Calculated properties

According to r2SCAN on HSE06 geometries, the (In_Si + Crᵢ) complex in diamond cubic silicon [Fd-3m, No. 227] (defect charge +1, total spin 2, approximate point group Cs) has a net spin on all the Cr atoms of 3.60 electrons, a net spin on all the In atoms of -0.02 electrons and a net spin on all the Si atoms of 0.42 electrons.